First-principles data

r2SCAN+rVV10 gives a (2 2 1)-oriented surface of cubic Sc2O (space group No. 224) a surface formation energy of 1.16 J/m2.
r2SCAN meta-GGA gives hexagonal SnMg6Ca3GeSi3 (space group No. 173) a B_0 of 54 GPa.
r2SCAN+U predicts that NiNb2O6 (space group P42/n) has a mass per unit volume of 5.51 g/cm^3 and a decomposition energy (negative if stable) of 23 meV atom⁻¹.
HSE06 hybrid DFT predicts that Cs2Ni2O3 (space group C2/m) has a maximum local magnetic moment of 1.50 μ_B, a magnetisation μ_0M of 0.00 T and an energy change from FM to the most stable non-FM ordering of -47 meV per magnetic atom.